r2SCAN+rVV10 predicts that a Cl atom (in Cl3Hf; bonded to Hf; one of 3 alike) of the adsorbed product of the step O-H* + HfCl4 → O-HfCl3* + HCl on amorphous SiO2 with 4.1 OH per nm² (coverage 0.69 per nm²) (remark: one small patch, and a learned potential made the glass; the surface is metastable, as it has a lower form; the product may have lower forms) has a r(Cl-Hf) of 2.30 Å and a vertical offset Δz from the highest non-H atom of the pre-adsorption surface of 2.8 Å.